First-principles data

HSE06 hybrid DFT gives Cd2P3Cl (C2/c) a magnetic moment of 0.0 μB per atom.
r²SCAN+rVV10 predicts that tetragonal Cs3H3S2 (P4/n, no. 85) has a magnetic moment of 0.0 μB per atom.
r²SCAN+rVV10 gives orthorhombic In3Ca4Sr2N3 (Cmcm, no. 63) a magnetic moment of 0.0 μB per atom.
r2SCAN meta-GGA predicts that orthorhombic Zn2NBr (Pna21, no. 33) has a magnetic moment of 0.0 μB per atom.
r²SCAN+rVV10 predicts that rhombohedral HfBaCl6 (R-3, no. 148) has a magnetic moment of 0.0 μB per atom.
r2SCAN meta-GGA gives Ca3In2P4 (Pnnm) a magnetic moment of 0.0 μB per atom.
r2SCAN meta-GGA predicts that monoclinic Ni3BiS3 (C2, no. 5) has a magnetic moment of 0.0 μB per atom.
r²SCAN+rVV10 gives tetragonal Rh2SrSb2 (I4/mmm, no. 139) (remark: the magnetic order is undecided) a magnetic moment of 0.2 μB per atom.